Computed values

1. bare, unpassivated (-111) surface of the monoclinic polymorph of HfO2, N atom (in C9H17HfN2; bonded to 2 C and Hf, and to Hf of the surface; one of 2 alike) of the adsorbed product of the step HfCp(NMe2)3 → Hf(C5H5)(NMe2)2* + NMe2*, adsorbate coverage of 0.76 per nm²: PBEsol ΔSCF on r²SCAN+rVV10 geometries (remark: not checked against measurements; the product may have lower forms) core-level N 1s binding-energy shift (relative to N bonded to 2 C and Hf in gaseous HfCp(NMe2)3, a mean over 3 such atoms) 0.42 eV
2. α-Al2O3 (space group R-3c, No. 167), Tc-for-Al substitution, M_tot = 2 μ_B at q = 0, M_tot = 1 μ_B at q = -1: HSE06 transition level above valence band (0/-1) 5.46 eV, transition level below conduction band (0/-1) 2.65 eV
3. surface reaction RhF6* → RhF5* + F* over MnP-structured RhSi(011), Si-terminated, axes b < a < c, with a preadsorbed I density of 7.6 per nm², periodic surface cell of 1.58 square nanometres: rev-vdW-DF2 (remark: the layer rearranges into a higher form than its reference, and a lower one may exist) Rh-F distance in the transition state (breaking bond) 2.82 Å, magnitude of the transition state's imaginary frequency (rigid slab) 19 cm-1, net Bader charge on the adsorbate in the transition state -2.40 e, zero-point correction to the forward barrier -0.01 eV
4. TeO2 with an amorphous structure, reaction Te-O + NH3 → Te-NH2 + H-O of one molecule with one Te-O bond, one representative site, d(Te–O) = 2.03 Å, ∠Te–O–Te = 123°, attacked Te bound to 4 O, leaving O to 2 Te: transition-state theory on r²SCAN+rVV10 (remark: not checked against measurements; a learned potential made the glass; other bonds change too; may be several orders of magnitude too high; the attacked bond doesn't fully break; no tunnelling or back reaction) log10 of the rate per bond in s⁻¹ (in equilibrium with the gas at 1 bar, 25 °C) -32.3
5. α-cristobalite SiO2(101) surface with 4.9 single silanol groups per nm², band of the rock of CH2 bonded to C and Ru (mixed with the wag of CH2 bonded to C and Ru; one mode per cell) at the reacting site after the step O-H* + Ru(EtCp)(dmpd) → O-Ru(dmpd)* + EtCpH (dmpd = 2,4-dimethylpentadienyl), slab model with a cell area of 1.6 nm²: rev-vdW-DF2 (remark: not checked against measurements; the product may have lower forms) infrared intensity (per cell, field normal to the surface) 6.5 km/mol
6. monoclinic Ga2O3, complex of a Fe-for-Ga substitution and a S-for-O substitution, charge 0, spin 5/2, on the O site with 3 Ga at a mean 1.91 Å and the Ga site with 6 O at a mean 2.00 Å, about C1 symmetry, nucleus: S with 2 Ga at 2.18 to 2.28 Å and 1 Fe at 2.31 Å, part of the defect, 2.31 Å from the atom with the most spin: PBEsol on HSE06 geometries (remark: the isotropic part lacks core polarization) isotropic ³³S hyperfine coupling a 6.53 MHz, axial ³³S hyperfine coupling b (A∥ = a + 2b) 2.37 MHz
7. wurtzite GaN (space group P6_3mc, No. 186), complex of a B-for-Ga substitution and a Ca-for-Ga substitution, charge 0, Cs symmetry, local vibrational mode: the 2nd highest of 9: RPBE at r²SCAN's lattice harmonic wavenumber 936 cm-1
8. glassy In2O3, O atom (bonded to 4 In; 3.57 Å from the defect) at an O vacancy (charge 0; the missing O was bonded to 4 In; nearest metals In at 2.0 Å, In at 2.1 Å, In at 2.3 Å, In at 2.8 Å and In at 3.4 Å): HSE06 on r²SCAN geometries (remark: such values missed their lab check; a learned potential made the glass; the structure isn't a minimum in HSE06; it may ionize in a larger cell) quadrupole coupling C_Q of ¹⁷O -1.83 MHz